Formula	Space group	System	Theory	Remark	Result
(0001) surface of ruthenium carrying 6.0 Cl per nm² on the terrace	-	etch step *RuOCl2 + *Cl → RuOCl3(g) (the Ru is an adatom, and takes Cl from the terrace), 1.01 nm^2 surface supercell	rev-vdW-DF2//r2SCAN+rVV10	not checked against measurements	ΔE_rxn before desorption of the products 0.13 eV; ΔEr to the lowest-energy adsorbed product found -0.25 eV
ZrO2(-111) (monoclinic, hydroxylated, bridging OH at 4.5 nm⁻²)	-	C atom (in CH3O3S; bonded to 3 H and S) of reacted MeSO3H (split into CH3O3S (on Zr) and H (on O)), adsorbate coverage of 0.75 per nm²	HSE06 ΔSCF on r2SCAN+rVV10 geometries	its lab check passed, but had no case like this; other products may be lower	C 1s core-level binding energy (CLBE, from the surface's pre-adsorption vacuum level, aligned to one measured peak) 291.20 eV
clean AlN(10-10) surface	-	C atom (in C2H5S; bonded to 2 H, C and S) of reacted EtSH (split into C2H5S (on Al) and H (on N)), adsorbate coverage of 1.08 per nm²	r2SCAN ΔSCF on r2SCAN+rVV10 geometries	its lab check passed, but had no case like this; other products may be lower	C 1s core-level binding energy (CLBE, from the surface's pre-adsorption vacuum level, aligned to one measured peak) 289.84 eV
reaction cyclo[CH2CH2CH2CH2CHCH]* → cyclo[CH2CH2CH2CHCHCH]* + H* on Si-terminated C49-TiSi2(021) (axes a < c < b)	-	-	harmonic transition-state theory on optB88-vdW//rev-vdW-DF2	the same calculation in rev-vdW-DF2 missed its lab check on barriers	decadic logarithm of the forward rate coefficient in s⁻¹ at 200 °C 3.5; decadic logarithm of the forward rate coefficient in s⁻¹ at 300 °C 5.3; decadic logarithm of the forward rate coefficient in s⁻¹ at 400 °C 6.5; base-10 logarithm of the reactive sticking coefficient at 300 °C -2.8
surface reaction SiBr2I(a) → SiBrI(a) + Br(a) on the Si termination of hexagonal MoSi2(10-11)	-	-	harmonic transition-state theory on optB88-vdW//rev-vdW-DF2	the same calculation in rev-vdW-DF2 missed its lab check on barriers; the surface itself rearranges	decadic logarithm of the forward rate coefficient in s⁻¹ at 200 °C 9.6; decadic logarithm of the forward rate coefficient in s⁻¹ at 300 °C 10.2; decadic logarithm of the forward rate coefficient in s⁻¹ at 400 °C 10.5; log10 of the reverse rate constant in s⁻¹ at 300 °C, per site at unit coverages 3.3
a 6-atom Mn cluster on α-cristobalite SiO2(101) with 4.9 single silanols per nm²	-	lowest form found, unreacted with the surface	r2SCAN+rVV10	this method missed its lab check; may include a change of the surface itself; a much lower form may have been missed; rests on an intact structure that is metastable against reacting with the surface; the program warned about an electronic state; its magnetic state differs between methods	E_(N−1) + E1 − EN (adsorbed clusters and isolated adatom) 1.43 eV
gaseous diisopropyltellurium (Te(iPr)2)	-	Te atom (bonded to 2 C), isolated-molecule calculation	PBEsol ΔSCF on r2SCAN+rVV10 geometries	its lab check passed, but lacked some of these elements	core-level Te 3d5/2 binding-energy shift (relative to Te bonded to 2 C in gaseous TeEt2) -0.32 eV
the gas-phase reaction Sb(NiPr2)3 → SbH(NiPr2)2 + iPrN=CMe2	-	-	PBE0-D3(BJ)	-	imaginary frequency of the transition state (absolute value) 821 cm^-1; interatomic distance between carbon and hydrogen in the transition state, for the bond that breaks 1.448 Å; interatomic distance between antimony and nitrogen in the transition state, for the bond that breaks 2.469 Å; dTS(Sb-H), forming bond 1.902 Å
AuAl2	Fm-3m, no. 225	0.2 at% Al above stoichiometry	r2SCAN + transition-state theory with r2SCAN vibrations	this method missed its lab check on diffusion in compounds; a lower path may exist	Arrhenius activation energy of the Al net-transport diffusion coefficient (not the tracer one) at 300 °C 2.27 eV; log10 of the mass-transport (non-tracer) diffusion coefficient of Al in cm²/s at 100 °C -33.0; log10 of the mass-transport (non-tracer) diffusion coefficient of Al in cm²/s at 300 °C -22.3; log10 of the mass-transport (non-tracer) diffusion coefficient of Al in cm²/s at 400 °C -19.3; pre-exponential factor of the net-transport (not tracer) diffusion coefficient of Al 0.004 cm²/s; ΔV* for Al diffusion (net transport, not tracer) -0.34 atomic volumes
amorphous silicon oxycarbide with 9% C and no H (modelled as Si42C10O64)	-	one Cl2 molecule	rev-vdW-DF2 on r2SCAN+rVV10 geometries	not checked against measurements; the glass is a bond-switching model; for the intact gas, which may also react with the glass	solution energy at the most stable site (relative to the free gas, negative if bound, median of 5 cells) -0.63 eV
4H-SiC	P63mc	Re on Si's site, on the 2b site with 4 C neighbours at a mean 1.89 Å	r²SCAN	the spin is unsure	unpaired electron count at charge +3 0.0; unpaired electron count at charge +2 1; unpaired electron count at charge +1 2; unpaired electron count at charge 0 1; unpaired electron count at charge -1 0.0; on-site magnetic moment of Re in the +2 charge state, integrated over the PAW sphere 0.75 Bohr magnetons
InGaZnO4 (amorphous)	-	Zn atom (bonded to 5 O at 1.90 to 2.18 Å), quenched, defect-free, sample ID 2	r²SCAN	such values missed their lab check; a learned potential made the glass	⁶⁷Zn quadrupole coupling C_Q (eQV_zz/h) -17.8 MHz; ηQ 0.63
the reaction OH* → H* + O* on Ir(111) precovered with 5.8 O per nm²	-	1.03 nm² cell	RPBE//rev-vdW-DF2	not checked against measurements	surface reaction energy ΔE, each adsorbate in its own cell 0.36 eV
reconstructed, initially bare β-Ga2O3(010) surface with 7.3 HBr/nm² adsorbed	-	removal of one surface atom as H2O(g), 1.37 nm^2 surface supercell	RPBE//r2SCAN+rVV10	not checked against measurements; a rebuilt layer, which a real surface needn't reach; an upper bound	energy of removal at the most favourable site found, using surface ligands where any are needed 0.97 eV
one Hf atom on a free-standing pristine MoSe2 monolayer with the trigonal prismatic 1H structure	-	saddle-point geometry for through-sheet diffusion	r2SCAN+rVV10	the top is a crossing of two electronic states; a lower path may be missing; the highest hop lies on one face, not in the crossing	atom–sheet distance, measured from the sheet's mid-plane 2.93 Å; Bader partial charge of hafnium 1.33 e; Hirshfeld-partitioned spin magnetization on Hf 0.24 Bohr magnetons; total magnetic moment 2 Bohr magnetons; minimum Hf–Se distance 2.48 Å; minimum Hf–Mo distance 2.90 Å
CH3CNCH3* on Si-terminated IrSi(011) (setting with b < a < c)	-	-	optB88-vdW//rev-vdW-DF2	the same calculation in rev-vdW-DF2 missed its lab check	ΔEf (vs. CH4(g), NH3(g), H2(g)) 1.75 eV